Q: What does PBE give for BaSrTiZrO6 (F-43m)?
A: The calculated largest eigenvalue gap in the neighborhood of the Fermi level is 2.370 eV and the calculated occupied-unoccupied gap is 2.370 eV.

Task: estimate the PBE result for LuAl3N4 (P3m1).
Answer: calculated largest eigenvalue gap in the neighborhood of the Fermi level 2.812 eV and calculated occupied-unoccupied gap 2.812 eV

Q: What does PBE0@PBE give for a neutral vacant oxygen site (Va_O) (site 1 of 4) in CaGa4O7 (C2/c) (24-atom cell)?
A: The calculated largest eigenvalue gap in the neighborhood of the Fermi level is 4.379 eV and the calculated occupied-unoccupied gap is 4.379 eV.

Task: estimate the PBE+D3 result for a neutral In interstitial in delafossite CuInO2 (R-3m) (28-atom cell).
Answer: calculated largest eigenvalue gap in the neighborhood of the Fermi level 0.338 eV and calculated occupied-unoccupied gap 0.000 eV

Task: estimate the HSE06@PBE result for InGaAl2O6 (R3).
Answer: calculated largest eigenvalue gap in the neighborhood of the Fermi level 4.644 eV and calculated occupied-unoccupied gap 4.644 eV

Task: estimate the PBE+D3 result for a nitrogen substitutional on oxygen (N_O) (site 2 of 3) in In2Si2O7 (C2/m) (14.3% N).
Answer: calculated largest eigenvalue gap in the neighborhood of the Fermi level 1.460 eV and calculated occupied-unoccupied gap 0.559 eV

Task: estimate the PBE+D3(BJ) result for a neutral Ga interstitial in In3GaTeSe3 (P3m1) (32-atom cell).
Answer: calculated largest eigenvalue gap in the neighborhood of the Fermi level 0.469 eV and calculated occupied-unoccupied gap 0.000 eV

Task: estimate the r2SCANh result for In3AlN4 (P3m1).
Answer: calculated largest eigenvalue gap in the neighborhood of the Fermi level 1.210 eV and calculated occupied-unoccupied gap 1.210 eV